First-principles data

With rev-vdW-DF2, we obtain for W(CH3C(CH2)(CH3)N)((CH3)3CN)(N(CH3)2)2 adsorbed on W(110) a maximum W–N bond distance in the adsorbate of 2.44 Å and a maximum C–N bond distance in the adsorbate of 1.48 Å.